First-principles data

diamond cubic Si (Fd-3m), interstitial vanadium (V, which isn't a vacancy), charge +1, spin 2, about D2d symmetry, nucleus: Si with 4 Si at 2.33 to 2.35 Å, 4.81 Å from the atom with the most spin, mean of 4 alike by PBEsol on HSE06 geometries (remark: the ground state is unsure; not a gapped ground state in this method; the isotropic part lacks core polarization) => isotropic ²⁹Si hyperfine coupling a -4.74 MHz, axial ²⁹Si hyperfine coupling b (A∥ = a + 2b) -0.55 MHz